DFT results

## gas-phase dissociative electron attachment e⁻ + Me-amd → CH3NC(CH3)N + CH3⁻, parent molecule: the neutral radical of the N,N'-dimethylacetamidinato ligand
CCSD(T)//ωB97X-D3(BJ) results
remark: not checked against measurements
thermochemical threshold Eth(0 K): 3.08 eV

## gas-phase ion-pair formation e⁻ + Pt(CO)2(SMe2) → Pt(CO)2⁻ + Me2S⁺ + e⁻
B2GP-PLYP-D3(BJ)//ωB97X-D3(BJ) results
remark: not checked against measurements
thermochemical threshold Eth(0 K): 8.49 eV

## gas-phase reaction e + GeF4(OH2) → GeF3(OH2) + F⁺ + 2e
B2GP-PLYP-D3(BJ)//ωB97X-D3(BJ) results
remark: not checked against measurements
thermochemical threshold Eth(0 K): 22.58 eV

## gas-phase DEA reaction SiHBrI + e⁻ → SiHI + Br⁻
ωB97M-V//ωB97X-D3(BJ) results
remark: not checked against measurements
thermochemical threshold Eth(0 K): -0.76 eV

## gas-phase ion-pair formation e⁻ + HfCl4(SMe2) → HfCl4⁻ + Me2S⁺ + e⁻
PBE0-D3(BJ)//ωB97X-D3(BJ) results
remark: not checked against measurements
thermochemical threshold Eth(0 K): 8.12 eV

## gas-phase DEA reaction NiI(NH2) + e⁻ → Ni(NH2)⁻ + I
B2GP-PLYP-D3(BJ)//ωB97X-D3(BJ) results
remark: not checked against measurements; a ground state's spin is unsure
thermochemical threshold Eth(0 K): 2.41 eV

## gas-phase DEA reaction NH2I + e⁻ → NH2 + I⁻
PBE0-D3(BJ)//ωB97X-D3(BJ) results
remark: not checked against measurements
thermochemical threshold Eth(0 K): -1.17 eV

## the gas-phase dissociative ionization e⁻ + RuMe(CO)2 → Ru(CO)2 + CH3⁺ + 2 e⁻
CCSD(T)//ωB97X-D3(BJ) results
remark: not checked against measurements
thermochemical threshold Eth(0 K): 11.89 eV

## gas-phase DEA reaction SiHFI2 + e⁻ → SiHI2⁻ + F
CCSD(T)//ωB97X-D3(BJ) results
remark: not checked against measurements
thermochemical threshold Eth(0 K): 3.53 eV

## the gas-phase ion-pair formation e⁻ + HfCp2Br2 → HfCpBr2⁺ + Cp⁻ + e⁻
B2GP-PLYP-D3(BJ)//ωB97X-D3(BJ) results
remark: not checked against measurements
thermochemical threshold Eth(0 K): 9.01 eV

## gas-phase dissociative electron attachment e⁻ + Ir(Me-amd)(CO) → Ir(CO) + Me-amd⁻, Me-amd: N,N'-dimethylacetamidinato
ωB97M-V//ωB97X-D3(BJ) results
remark: not checked against measurements
thermochemical threshold Eth(0 K): 1.76 eV

## the gas-phase dissociative electron attachment e⁻ + ZnMe(hmds) → Zn(hmds)⁻ + CH3, hmds: bis(trimethylsilyl)amido
ωB97M-V//ωB97X-D3(BJ) results
remark: not checked against measurements
thermochemical threshold Eth(0 K): 1.50 eV

## electron-induced ion-pair dissociation of gaseous NbF5(NH3) into NH3⁺ and NbF5⁻
B2GP-PLYP-D3(BJ)//ωB97X-D3(BJ) results
remark: not checked against measurements
thermochemical threshold Eth(0 K): 9.41 eV

## gas-phase ion-pair formation e⁻ + SiMe3(SH) → SiMe2(SH)⁺ + CH3⁻ + e⁻
PBE0-D3(BJ)//ωB97X-D3(BJ) results
remark: not checked against measurements
thermochemical threshold Eth(0 K): 10.12 eV

## gas-phase DEA reaction TeO2F2 + e⁻ → TeO2F + F⁻
r²SCAN-D4//ωB97X-D3(BJ) results
remark: not checked against measurements
thermochemical threshold Eth(0 K): 0.11 eV

## gas-phase ion-pair dissociation e⁻ + WOF4(AsH3) → WOF3(AsH3)⁺ + F⁻ + e⁻
r²SCAN-D4//ωB97X-D3(BJ) results
remark: not checked against measurements
thermochemical threshold Eth(0 K): 9.41 eV

## gas-phase dissociative electron attachment e⁻ + Se(OH)(OiPr) → Se(OiPr)⁻ + OH
ωB97M-V//ωB97X-D3(BJ) results
remark: not checked against measurements
thermochemical threshold Eth(0 K): 1.02 eV

## gas-phase dissociative ionization e⁻ + GeHMe2Cl → GeHMe2⁺ + Cl + 2 e⁻
r²SCAN-D4//ωB97X-D3(BJ) results
remark: not checked against measurements
thermochemical threshold Eth(0 K): 11.17 eV

## gas-phase ion-pair dissociation e⁻ + IrH(PF3)2 → Ir(PF3)2⁺ + H⁻ + e⁻
B2GP-PLYP-D3(BJ)//ωB97X-D3(BJ) results
remark: not checked against measurements
thermochemical threshold Eth(0 K): 10.18 eV

## the gas-phase dissociative electron attachment e⁻ + GaMe3 → GaMe2⁻ + CH3
PBE0-D3(BJ)//ωB97X-D3(BJ) results
remark: not checked against measurements
thermochemical threshold Eth(0 K): 2.24 eV

## gas-phase DEA reaction SbOCl + e⁻ → SbCl + O⁻
ωB97M-V//ωB97X-D3(BJ) results
remark: not checked against measurements
thermochemical threshold Eth(0 K): 2.87 eV

## gas-phase dissociative ionization e⁻ + Te(vinyl)2 → Te(vinyl) + C2H3⁺ + 2 e⁻
B2GP-PLYP-D3(BJ)//ωB97X-D3(BJ) results
remark: not checked against measurements
thermochemical threshold Eth(0 K): 11.20 eV

## the gas-phase dissociative ionization e⁻ + WF5Cl → WF4Cl + F⁺ + 2 e⁻
ωB97M-V//ωB97X-D3(BJ) results
remark: not checked against measurements
thermochemical threshold Eth(0 K): 21.96 eV

## the gas-phase dissociative electron attachment e⁻ + SiClI2 → SiI2⁻ + Cl
r²SCAN-D4//ωB97X-D3(BJ) results
remark: not checked against measurements
thermochemical threshold Eth(0 K): 1.29 eV

## gas-phase dissociative ionization e⁻ + Bi(OMe)2 → Bi(OMe) + OCH3⁺ (rearranged) + 2 e⁻
B2GP-PLYP-D3(BJ)//ωB97X-D3(BJ) results
remark: not checked against measurements
thermochemical threshold Eth(0 K): 9.41 eV

## gas-phase dissociative ionization e⁻ + WCl5(PMe3) → WCl4(PMe3)⁺ + Cl + 2 e⁻
PBE0-D3(BJ)//ωB97X-D3(BJ) results
remark: not checked against measurements
thermochemical threshold Eth(0 K): 9.99 eV

## gas-phase DEA reaction NbCl3 + e⁻ → NbCl2⁻ + Cl
B2GP-PLYP-D3(BJ)//ωB97X-D3(BJ) results
remark: not checked against measurements; a ground state's spin is unsure
thermochemical threshold Eth(0 K): 3.00 eV

## gas-phase dissociative electron attachment e⁻ + Mg(vinyl)2 → Mg(vinyl)⁻ + C2H3
PBE0-D3(BJ)//ωB97X-D3(BJ) results
remark: not checked against measurements
thermochemical threshold Eth(0 K): 1.96 eV

## dissociative ionization of gaseous H2NCH2CH2NH2 by electron impact to give rearranged NH2CH2CH2NH⁺, neutral H and 2 outgoing electrons, parent molecule: ethylenediamine
PBE0-D3(BJ)//ωB97X-D3(BJ) results
thermochemical threshold Eth(0 K): 9.12 eV

## gas-phase dissociative electron attachment e⁻ + Cu(nacnac)(CO) → Cu(CO)⁻ (as loosely held pieces) + nacnac, nacnac: N,N'-dimethyl-2,4-pentanediiminato
PBE0-D3(BJ)//ωB97X-D3(BJ) results
remark: not checked against measurements; a ground state's spin is unsure
thermochemical threshold Eth(0 K): 3.66 eV

## the gas-phase dissociative electron attachment e⁻ + Si(nBu)Cl3 → SiCl3⁻ + nBu
B2GP-PLYP-D3(BJ)//ωB97X-D3(BJ) results
remark: not checked against measurements
thermochemical threshold Eth(0 K): 1.02 eV

## gas-phase DEA reaction RhBr3 + e⁻ → RhBr2 + Br⁻
B2GP-PLYP-D3(BJ)//ωB97X-D3(BJ) results
remark: not checked against measurements; a ground state's spin is unsure
thermochemical threshold Eth(0 K): -1.08 eV